DFT results

bulk solid MnCl2 (space group R-3m), etch reaction MnCl2(s) + 2 HI(g) → MnI2(g) + 2 HCl(g)
functional: r2SCAN+rVV10
overall reaction energy per atom removed: 2.06 eV

zero-bias MIM junction of FE ZrO2(001) (Pca2_1) with Mo(110) on both sides, 8 cation planes thick, bcc Mo strained to fit the film, abrupt single-domain model, polarization counted from cubic fluorite, with 1 O removed for each outermost cation at its top interface, polarized away from the top interface, planes counted from the interface that the polarization points away from
functional: r2SCAN+rVV10
remark: not checked against measurements
layer-resolved out-of-plane cation–anion polar shift (cation layer 2): 0.28 Å
layer-resolved out-of-plane cation–anion polar shift (cation layer 3): 0.29 Å
layer-resolved out-of-plane cation–anion polar shift (cation layer 4): 0.30 Å
layer-resolved out-of-plane cation–anion polar shift (cation layer 5): 0.30 Å
layer-resolved out-of-plane cation–anion polar shift (cation layer 6): 0.30 Å
layer-resolved out-of-plane cation–anion polar shift (cation layer 7): 0.30 Å

Sb interstitial in a-W4N, relaxed from the largest voids, mean over sites
functional: DFT (r2SCAN)
remark: a learned potential made the glass
QB(Sb), relaxed site: -0.38 e
V_Bader(Sb) at the energy minimum: 19.7 Å3
magnetic moment of Sb at rest: 0 Bohr magnetons
nearest-neighbor distance of Sb in the relaxed structure: 2.58 Å

ordered Hf0.5Zr0.5O2 (space group Pc), point defect Rh_Hf, polar orthorhombic phase, Hf and Zr in alternate (001) planes, charge +1, spin 1, about C1 symmetry, nucleus: Hf with 7 O at 2.02 to 2.40 Å, 3.43 Å from the atom with the most spin
functional: hybrid DFT (HSE06)
atomic spin population (Voronoi partitioning): 0.001 electrons